HfTi2Ru4Al (space group Pmmm, no. 47) | r2SCAN meta-GGA | bulk modulus 222 GPa
AgAuTa2S6 (space group C2/m, no. 12) | MACE-MPA-0 (machine-learned potential) | bulk modulus 79 GPa
Na2ScSbSe4 (space group P2/m, no. 10) | vdW-DF | bulk modulus 38 GPa
TiAg2Cu3Al4 (space group Cm, no. 8) | DFT (PBEsol) | bulk modulus 111 GPa
Ta10Nb2Ru3 (space group Cm) | MACE-MPA-0 (machine-learned potential) | bulk modulus 257 GPa
Ca2Pd2Au3 (space group C2/m, no. 12) | SevenNet-l3i5 (machine-learned potential) | bulk modulus 78 GPa
Mg2PtPd (space group Cmmm, no. 65) | DFT (PBEsol) | bulk modulus 121 GPa
ZrRh3Zn2 (space group P-3m1, no. 164) | PET-MAD-S 1.6 (machine-learned potential) | bulk modulus 176 GPa
ZrTi3Ge2 (space group Fmm2, no. 42) | r2SCAN meta-GGA | bulk modulus 132 GPa
W2Ru2CuNi3 (space group Fmmm, no. 69) | HSE06 hybrid DFT | bulk modulus 278 GPa
V5Co (space group Cmmm, no. 65) | MEAM (force field) | bulk modulus 161 GPa
Ni2Si (space group I4/mmm, no. 139) | PET-OMat-S (machine-learned potential) (remark: doubtful) | bulk modulus 184 GPa [measured: Ni2Si (orthorhombic Pbnm, Pnma): bulk modulus = 147 GPa (x-ray diffraction)]
Mg6STe5 (space group C2/m, no. 12) | PET-OMat-S (machine-learned potential) | bulk modulus 48 GPa
CsPS3 (space group Immm, no. 71) | DFT (PBEsol) | bulk modulus 9 GPa
Sc2Ge2Se5 (space group Cm, no. 8) | DFT (PBEsol) | bulk modulus 54 GPa
SrMgGaGe2 (space group I-4m2, no. 119) | PET-MAD-S 1.6 (machine-learned potential) | bulk modulus 50 GPa
Ba2AgZn3Sb4 (space group P-4m2, no. 115) | DFT (PBEsol) | bulk modulus 54 GPa
SrAlSi2 (space group P-3m1, no. 164) | MACE-MPA-0 (machine-learned potential) | bulk modulus 58 GPa
Mn2Fe5Co (space group R3m, no. 160) | r2SCAN meta-GGA | bulk modulus 312 GPa
CoPtF6 (space group P-31c, no. 163) | PBEsol+U | bulk modulus 56 GPa
Ga5P2AsSb2 (space group Imm2, no. 44) | DFT (PBEsol) | bulk modulus 66 GPa
HfW2TiO8 (space group Cmm2, no. 35) | PET-MAD-S 1.6 (machine-learned potential) | bulk modulus 242 GPa
ScZr4In5 (space group P4/mmm, no. 123) | DFT (PBEsol) | bulk modulus 98 GPa
NbMo3N4 (space group P3m1, no. 156) | PET-MAD-S 1.6 (machine-learned potential) | bulk modulus 262 GPa